Calculated properties

K2CuAgHf2S6 (space group Amm2) by GAM (remark: doubtful: it includes the strain energy of another functional's geometry) → formation energy -0.87 eV/atom
FePd2Co2Pt4 (space group Cm), with the lattice vectors of FeCu2Co2Pt4 by r2SCAN → net magnetic moment 1.02 μB/atom
RuIrCo (space group P3m1) by PBEsol → lattice constant a 2.665 Å, lattice constant c 12.43 Å, density 15.30 g/cm³, mean distance to the nearest neighbour 2.556 Å, shortest distance from Ru to its first shell of neighbours 2.524 Å, longest distance from Ru to its first shell of neighbours 2.670 Å
SrAg4Zn (space group P-6m2), +2% (0001) biaxial strain by HSE06 → computed band gap 0.00 eV